Rh4IrPtAl6 (space group P4/mmm) by DFT (PBEsol) → density 9.929 g/cm³, mean distance to the nearest neighbour 2.580 Å, lattice constant a 2.949 Å, lattice constant c 18.48 Å, mean distance from the Ir site to its 8 nearest neighbours 2.588 Å
Mg$_2$Y$_6$N (space group Fm$\bar{3}$m, No. 225), (001) biaxial strain, ε = -1.6% by DFT (r2SCAN) → density 4.173 g/cm³, mean distance to the nearest neighbour 2.622 Å, shortest distance from Y to its first shell of neighbours 2.379 Å, longest distance from Y to its first shell of neighbours 2.410 Å, strain normal to the (001) plane 1.248 %
AgYS$_2$ (space group R3m, No. 160) by hybrid DFT (HSE06) → density 4.558 g/cm³, mean distance to the nearest neighbour 2.582 Å, lattice constant a 3.970 Å, lattice constant c 20.89 Å, mean distance from the Y site to its 6 nearest neighbours 2.745 Å
CaTiSeO$_6$ (space group P312, No. 149) by DFT (r2SCAN) → density 4.021 g/cm³, mean distance to the nearest neighbour 1.886 Å, lattice constant a 5.006 Å, lattice constant c 5.002 Å, mean distance from the Ti site to its 6 nearest neighbours 1.958 Å
Hg$_4$SSe$_2$Te (space group I$\bar{4}$2m, No. 121) by DFT (r2SCAN) → density 7.709 g/cm³, mean distance to the nearest neighbour 2.671 Å, lattice constant a 6.230 Å, lattice constant c 24.86 Å
Ca$_2$RuRhO$_6$ (space group C2/m, No. 12) by DFT (r2SCAN) → density 5.675 g/cm³, mean distance to the nearest neighbour 2.056 Å, lattice constant a 9.781 Å, lattice constant b 3.131 Å, lattice constant c 7.265 Å, β of the conventional cell 90.33 °
ScHOSe (space group Cmc21) by HSE06+D3 → density 3.419 g/cm³, mean distance to the nearest neighbour 1.767 Å, lattice constant a 3.621 Å, lattice constant b 19.15 Å, lattice constant c 3.949 Å, mean distance from the O site to its 4 nearest neighbours 2.123 Å
TeAsBr (space group C2/m) by HSE06+D3 → density 5.421 g/cm³, mean distance to the nearest neighbour 2.716 Å, lattice constant a 13.45 Å, lattice constant b 3.927 Å, lattice constant c 8.720 Å, β of the conventional cell 131.3 °
RuVO$_3$ (space group R$\bar{3}$, No. 148) by DFT (PBEsol) → density 6.709 g/cm³, mean distance to the nearest neighbour 1.957 Å, lattice constant a 5.049 Å, lattice constant c 13.45 Å, mean distance from the V site to its 6 nearest neighbours 1.991 Å
CoPtCu$_5$ (space group R3m, No. 160) by DFT (r2SCAN) → density 11.13 g/cm³, mean distance to the nearest neighbour 2.532 Å, lattice constant a 2.591 Å, lattice constant c 44.01 Å, mean distance from the Cu site to its 12 nearest neighbours 2.575 Å
KLiSeO$_4$ (space group I$\bar{4}$m2, No. 119) by DFT (r2SCAN) → density 1.919 g/cm³, mean distance to the nearest neighbour 1.837 Å, lattice constant a 6.588 Å, lattice constant c 22.61 Å
La$_3$Li$_3$Bi$_4$ (space group I$\bar{4}$3d, No. 220) by DFT (r2SCAN) → density 7.852 g/cm³, mean distance to the nearest neighbour 2.921 Å, lattice constant a 10.25 Å, mean distance from the Li site to its 8 nearest neighbours 2.984 Å
cubic CaSiO3 perovskite (space group Pm-3m), -3% uniaxial strain along [001] by hybrid DFT (HSE06) → density 4.287 g/cm³, mean distance to the nearest neighbour 1.913 Å, shortest distance from Si to its first shell of neighbours 1.731 Å, longest distance from Si to its first shell of neighbours 1.802 Å, mean transverse strain 0.972 % [experimental value: CaSiO3 (cubic perovskite, Pm-3m): density 4.258 g/cm³ (zero-pressure value from Birch-Murnaghan fit to high-pressure data, diamond-anvil X-ray diffraction)]
Sr$_3$MnFeO$_7$ (space group Cmmm, No. 65) by DFT (r2SCAN) → density 5.500 g/cm³, mean distance to the nearest neighbour 2.077 Å, lattice constant a 5.415 Å, lattice constant b 20.00 Å, lattice constant c 5.416 Å
PbCdSn$_2$Se$_4$ (space group Cmmm, No. 65) by DFT (r2SCAN) → density 6.796 g/cm³, mean distance to the nearest neighbour 2.941 Å
MnNiAl2 (space group P4/mmm) by DFT (r2SCAN) → density 5.476 g/cm³, mean distance to the nearest neighbour 2.518 Å, lattice constant a 2.803 Å, lattice constant c 6.470 Å, mean distance from the Mn site to its 8 nearest neighbours 2.644 Å
SrCaTiO$_4$ (space group Cmcm, No. 63) by DFT (r2SCAN) → density 4.347 g/cm³, mean distance to the nearest neighbour 2.070 Å, lattice constant a 5.457 Å, lattice constant b 12.29 Å, lattice constant c 5.459 Å, mean distance from the Ti site to its 6 nearest neighbours 1.949 Å
CBrF$_3$ (space group Cmc2$_1$, No. 36) by HSE06+D3 → density 2.640 g/cm³, mean distance to the nearest neighbour 1.449 Å, lattice constant a 7.598 Å, lattice constant b 10.21 Å, lattice constant c 4.832 Å, mean distance from the Br site to its first shell of neighbours 1.917 Å
C$_6$Br$_6$ (space group P2$_1$/c, No. 14) by r2SCAN+D3(BJ) → density 3.497 g/cm³, mean distance to the nearest neighbour 1.640 Å, lattice constant a 8.500 Å, lattice constant b 5.311 Å, lattice constant c 12.23 Å, β of the conventional cell 108.5 °
H$_4$ZnO$_2$F$_2$ (space group C2/m, No. 12) by r2SCAN+rVV10 → density 3.224 g/cm³, mean distance to the nearest neighbour 1.247 Å, lattice constant a 6.253 Å, lattice constant b 7.525 Å, lattice constant c 3.110 Å, β of the conventional cell 101.1 °
Zr$_4$AuHgC$_2$ (space group P$\bar{6}$m2, No. 187) by DFT (r2SCAN) → density 9.326 g/cm³, mean distance to the nearest neighbour 2.490 Å, lattice constant a 3.347 Å, lattice constant c 14.44 Å, mean distance from the Zr site to its 3 nearest neighbours 2.315 Å
RaCr$_2$Bi$_2$ (space group I4/mmm, No. 139) by DFT (PBEsol) (remark: not the ground state) → density 8.462 g/cm³, mean distance to the nearest neighbour 2.994 Å, lattice constant a 4.729 Å, lattice constant c 13.12 Å, mean distance from the Cr site to its 4 nearest neighbours 2.793 Å
La2Nb2O7 (space group C2/m) by DFT (r2SCAN) → density 4.990 g/cm³, mean distance to the nearest neighbour 2.021 Å, lattice constant a 6.922 Å, lattice constant b 10.42 Å, lattice constant c 5.417 Å, β of the conventional cell 101.3 °
MnCo$_2$Pt$_9$ (space group P4/mmm, No. 123) by DFT (PBEsol) → density 18.76 g/cm³, mean distance to the nearest neighbour 2.706 Å, lattice constant a 3.842 Å, lattice constant c 11.56 Å, mean distance from the Pt site to its 12 nearest neighbours 2.720 Å